DFT results

When the (01-12) surface of Zn3Al2 [R-3m] is calculated with r2SCAN, the surface energy per unit area is 0.8 J m-2.
We ran r2SCAN on a (010)-oriented Ba₂ZnSb₂ surface [Ibam] and found that its surface energy per unit area is 0.3 J m-2.
When a (11-3)-oriented Ca₂HoTaO₆ surface [P2₁/c] is calculated with r2SCAN, the surface energy per unit area is 1.3 J m-2.
We ran r²SCAN+rVV10 on a (100)-oriented GaTa₄Te₄Se₄ surface [F-43m] and found that its surface energy per unit area is 0.4 J m-2.
When a (210)-oriented Cu₂ZnSiTe₂Se₂ surface [C2] is calculated with r2SCAN, the surface energy per unit area is 0.4 J m-2.
When a (321)-oriented Ca₂YIr₄Ge₄ surface [I-42m] is calculated with r2SCAN, the surface energy per unit area is 1.4 J m-2.
We ran r2SCAN on a (110)-oriented Ca₂La₂O₅ surface [Cmce] and found that its surface energy per unit area is 0.9 J m-2.
We ran r²SCAN+U on the (112) surface of CaLaCrTiO6 [P21] and found that its surface energy per unit area is 1.4 J m-2.